Calculations on a Pt2La6N(102) slab (P21/c, No. 14) with r2SCAN meta-GGA (remark: perhaps lowered by a distortion) yield a γ_surf of 0.79 J m⁻². With r2SCAN meta-GGA, we obtain for an Al12CdSr7O24Se2(01-12) slab (R3m, No. 160) a γ_surf of 1.21 J m⁻².